HSE06+D3 run on ZrWMoS6 [Cm], 2D form, 1L finished: calculated band gap E_g = 0.9 eV
rVV10 run on GeBi2S4 [R-3m], sheet, 2 layers finished: calculated band gap E_g = 0.7 eV
HSE06 run on Ga2AlN2P [Imm2], (100) surface, 8.5 Å film finished: calculated band gap E_g = 2.6 eV
HSE06 run on Sn2Te5 [C2/m], (010) facet, slab thickness = 10.7 Å finished: calculated band gap E_g = 0.9 eV
HSE03 run on WPt2 [Cmcm], (001) surface, 9.0 Å film finished: calculated band gap E_g = 0.0 eV
HSEsol run on chalcopyrite In0.5Ga0.5As, (110) facet, slab thickness = 10.4 Å finished: calculated band gap E_g = 1.4 eV; vs measured: In0.5Ga0.5As (alloy): band gap = 0.8 eV (polycrystal, 100 K, direct, n = 5e16 to 2.5e18 cm-3, photoconductivity)
r2SCAN+SOC run on TaIr4Al5 [P4/mmm] finished: calculated band gap E_g = 0.0 eV
HSE06 run on LaPdGaAl2 [Imm2], (100) facet, slab thickness = 8.6 Å finished: calculated band gap E_g = 0.0 eV